Calculated properties

Li3Te4NbO12 (P1) was studied in PBEsol, where its calculated bandgap equals 2.95 eV.
Within LDA, Li2TeO3 (Cc) is found to have a calculated bandgap of 2.62 eV.
Within PBE, a sheet of MoO3 (+1% uniaxial strain in its plane, at right angles to a shortest lattice vector, other dimensions held) is found to have a calculated bandgap of 2.10 eV.
Within vdW-DF, Ba2SrTi2SnO9 (Cmmm) is found to have a calculated bandgap of 2.22 eV.
half-Heusler ZrCoBi (+1.5% equibiaxial strain in (110)) was studied in PBE, where its calculated bandgap equals 0.95 eV.
Within HSEsol, Rb2NiTe2 (Immm) is found to have a calculated bandgap of 1.30 eV.
Within revTPSS, ordered Cd0.5Zn0.5Te (P-4m2) (-3% equibiaxial strain in (001)) is found to have a calculated bandgap of 1.06 eV.
Within r2SCAN, D023 MnPd3 (FM) is found to have a calculated bandgap of 0.00 eV.
Within LAK, 1T-TaS2 (P-3m1) is found to have a calculated bandgap of 0.00 eV.
ScSe (F-43m) was studied in LDA, where its calculated bandgap equals 0.00 eV.
Within LDA, LiH (Fm-3m) (-2% uniaxial strain along [111]) is found to have a calculated bandgap of 2.51 eV.
Experiment gives SiO2 (amorphous) a band gap of 9.3 eV (photoconductivity). beta-quartz SiO2 was studied in PBE, where its calculated bandgap equals 5.46 eV.